DFT results

[DFT-r2SCAN] Ba3Ti2O7 in #139: ΔE_f = -3.33 eV per atom
[SCAN+rVV10] Y2CuAu in #225: ΔE_f = -0.74 eV per atom
[RPA@r2SCAN] NbCuAg in #194: ΔE_f = 0.14 eV per atom
[GAM] CsRbAuBi in #40 (remark: doubtful: it includes the strain energy of another functional's geometry): ΔE_f = -0.31 eV per atom
[DFT-r2SCAN] TaS2F in #74: ΔE_f = -1.47 eV per atom
[r2SCAN+SOC] CaPdIn5 in P4/mmm: ΔE_f = -0.47 eV per atom
[vdW-DF2] Ti4CuC2Sb in P-6m2: ΔE_f = -0.50 eV per atom
[GAM] ordered Rb0.5Na0.5ZnAs in #164: ΔE_f = -0.22 eV per atom
[DFT-HSE06] Ta2MoCO2 in #6 (remark: doubtful: it includes the strain energy of another functional's geometry): ΔE_f = -1.07 eV per atom
[SCAN] MgPb3O4 in #215 (remark: doubtful: it includes the strain energy of another functional's geometry): ΔE_f = -1.41 eV per atom
[mBEEF] LiNbOsSn in F-43m: ΔE_f = -0.42 eV per atom
[PET-OMat-S (machine-learned potential)] Ba2SrMgS4 in #65: ΔE_f = -1.76 eV per atom
[MS2] CaCu2In in #123: ΔE_f = 0.03 eV per atom
[RPA@r2SCAN] Sc2ZnO4 in #160: ΔE_f = -3.14 eV per atom
[AM05] CoAlSi in #11: ΔE_f = -0.51 eV per atom
[r2SCAN+D3(BJ)] LaAu2ZnGa in #119 (remark: doubtful: it includes the strain energy of another functional's geometry): ΔE_f = -0.67 eV per atom
[DFT-HSE06] Ag2SrGeCl6 in #146 (remark: doubtful: it includes the strain energy of another functional's geometry): ΔE_f = -1.25 eV per atom
[HSE06+D3(BJ)] Ge2SnS2Se4 in #156: ΔE_f = -0.31 eV per atom
[DFT-PBEsol] Al6AsSb5 in #25: ΔE_f = -0.16 eV per atom
[PET-OMat-S (machine-learned potential)] Cu2ZrSe3 in #12: ΔE_f = -0.76 eV per atom
[r2SCAN+rVV10+SOC] PtZnAu2 in I4/mmm (remark: doubtful: it includes the strain energy of another functional's geometry): ΔE_f = -0.22 eV per atom
[optB88-vdW] Li2HOCl in P4mm: ΔE_f = -1.90 eV per atom
[DFT-PBEsol] TaIrSi2 in #26: ΔE_f = -0.35 eV per atom
[DFT-HSE06] Ta3TiRh2 in #99: ΔE_f = -0.47 eV per atom
[MACE-MPA-0 (machine-learned potential)] Ni5Sn in R32: ΔE_f = -0.06 eV per atom
[PET-OMat-S (machine-learned potential)] ordered MgMnSi0.75Ge0.25 in #107 (remark: not the ground state): ΔE_f = -0.25 eV per atom
[RPA@r2SCAN] GaB3N3As in #156: ΔE_f = -0.19 eV per atom
[DFT-r2SCAN] Sc2BiSe in R-3m: ΔE_f = -1.30 eV per atom
[rVV10] SnPtS2TeSe in #12: ΔE_f = -0.40 eV per atom
[DFT-HSE06] YW2B6 in #191 (remark: doubtful: it includes the strain energy of another functional's geometry): ΔE_f = -0.30 eV per atom
[RPA@r2SCAN] Ti2MoNi in P4/mmm: ΔE_f = -0.22 eV per atom
[DFT-r2SCAN] Cu6TeSe6 in R-3m: ΔE_f = 0.04 eV per atom